Computed values

Within r2SCAN meta-GGA, the (001) surface plane of BiGaNi2Zr2 [I-42d] (Zr termination above GaBi) is found to have a work function of 3.66 eV.

The (100) surface plane of AlFe4Si3 [P4/mmm] (Fe2AlSi termination above Fe2Si2) was studied in r2SCAN meta-GGA, where its work function equals 4.88 eV.

The (001) surface plane of BaSr15 [P4/mmm] (2 Sr termination above 2 Sr, 2 Sr, 2 Sr, 2 Sr, 2 Sr and 2 Sr) was studied in r2SCAN meta-GGA, where its work function equals 2.58 eV.

Within r2SCAN meta-GGA, the (10-11) surface plane of AuGaHf [P-6m2] (Au termination above Hf) is found to have a work function of 4.31 eV.

Within r2SCAN meta-GGA, the (10-10) surface plane of hexagonal pentaniobium trisilicide (Si termination above Nb) is found to have a work function of 4.67 eV.

The (001) surface plane of CuIn4Pt [P4/mmm] (Cu termination above 2 In) was studied in r2SCAN meta-GGA, where its work function equals 4.10 eV.

The (111) surface plane of CInMn3 [Pm-3m] (half a layer of C termination above Mn3In) was studied in r2SCAN meta-GGA, where its work function equals 4.53 eV.

Within r2SCAN meta-GGA, the (111) surface plane of Heusler GaIr2Mn (Ga termination above Ir) is found to have a work function of 4.79 eV.

The (001) surface plane of NdRh2Si2 [I4/mmm] (Nd termination above Si) was studied in r2SCAN meta-GGA, where its work function equals 2.60 eV.

Within r2SCAN+rVV10, the (101) surface plane of zirconium tritelluride [P2_1/m] (Te termination above Te and Te) is found to have a work function of 4.73 eV.

The (31-1) surface of V2W5 [C2/m] (ending in V2W5 over V2W5) was studied in r2SCAN meta-GGA, where its work function equals 4.85 eV.

Within r2SCAN meta-GGA, the (110) surface plane of AgCa [Cmcm] (Ca termination above Ag) is found to have a work function of 2.56 eV.